DFT results

Q: What does r²SCAN give for La on Zr's site next to interstitial H in monoclinic ZrO2 (P21/c) (charge 0) (remark: such values missed their lab check)?
A: The initial-state O 1s core-level binding energy shift relative to the pristine crystal for an atom 4.7 Å from the defect center is 0.28 eV.

Q: What does r²SCAN give for substitutional Nb on the Hf site neighboring substitutional Zr on the Hf site (Nb_Hf–Zr_Hf) in baddeleyite-type HfO2 (defect charge of +1) (remark: such values missed their lab check)?
A: The initial-state O 1s core-level binding energy shift relative to the pristine crystal for an atom 1.2 Å from the defect center is 0.96 eV, the initial-state O 1s core-level binding energy shift relative to the pristine crystal for an atom 1.4 Å from the defect center is 0.47 eV, the initial-state O 1s core-level binding energy shift relative to the pristine crystal for an atom 2.5 Å from the defect center is 0.22 eV, the initial-state O 1s core-level binding energy shift relative to the pristine crystal for an atom 2.6 Å from the defect center is 0.53 eV, the O 1s binding energy shift from the defect-free crystal in the initial-state approximation, for one atom 2.8 Å from the defect centre (lower value of 2 site types at this distance) is 0.19 eV and the initial-state O 1s core-level shift (CLS, binding-energy scale) from pristine bulk for one atom in the shell 2.8 Å from the defect center, higher in value of the shell's 2 site classes is 0.53 eV.

Task: estimate the r²SCAN result for substitutional Ta on the Hf site neighboring the O self-interstitial (Ta_Hf–O_i) in HfZrO4 (Pc) (defect with net charge -1 in the polar orthorhombic polymorph, (001) planes occupied alternately by hafnium and zirconium) (remark: such values missed their lab check).
Answer: average change in oxygen 1s binding energy from its perfect-crystal value for 2 atoms 3.0 Å from the defect center (initial-state approximation) -0.02 eV, initial-state O 1s core-level binding energy shift relative to the pristine crystal for an atom 3.3 Å from the defect center -0.47 eV, O 1s binding energy shift from the defect-free crystal in the initial-state approximation, for one atom 3.4 Å from the defect centre (lower value of 2 site types at this distance) -0.08 eV, initial-state ΔEB(O 1s) w.r.t. perfect crystal (avg. of 2 atoms at r = 3.4 Å from defect center, higher-valued of 2 site types at this r) 0.04 eV, initial-state O 1s core-level binding energy shift relative to the pristine crystal for an atom 4.7 Å from the defect center -0.37 eV and initial-state O 1s core-level binding energy shift relative to the pristine crystal for an atom 4.9 Å from the defect center -0.24 eV

Task: estimate the r²SCAN result for substitutional Hf on the Al site neighboring substitutional Hf on the Al site (Hf_Al–Hf_Al) in alpha-Al2O3 (defect charge of -2) (remark: such values missed their lab check).
Answer: initial-state O 1s core-level binding energy shift relative to the pristine crystal for an atom 1.5 Å from the defect center -1.28 eV, average change in oxygen 1s binding energy from its perfect-crystal value for 2 atoms 2.4 Å from the defect center (initial-state approximation) -0.92 eV, initial-state O 1s core-level binding energy shift relative to the pristine crystal for an atom 2.5 Å from the defect center -0.61 eV, initial-state O 1s core-level binding energy shift relative to the pristine crystal for an atom 2.6 Å from the defect center -0.85 eV, initial-state O 1s core-level binding energy shift relative to the pristine crystal for an atom 3.0 Å from the defect center -0.74 eV and average change in oxygen 1s binding energy from its perfect-crystal value for 3 atoms 3.1 Å from the defect center (initial-state approximation) -0.74 eV